HSE06 hybrid DFT predicts that a Pb-on-Mo substitution (14-fold site) in Cr3Mo4 (Cmmm) (1 in 16) has a substitution energy of 1.8 eV.

PET-OMAD-S (machine-learned potential) gives a C-on-As substitution (site 1 of 3) in Sn2AgAs3 (Cc) (1 in 18) a substitution energy of 2.5 eV.

mBEEF gives a Sc-on-Zr substitution in Zr2FeAgF11 (C2/m) (1 in 4) (remark: doubtful: it includes the strain energy of another functional's geometry) a substitution energy of 0.2 eV.

vdW-DF3-opt2 gives a Zn-on-Cd substitution in CdCs2S2 (Ibam) (1 in 6) (remark: doubtful: it includes the strain energy of another functional's geometry) a substitution energy of -0.3 eV.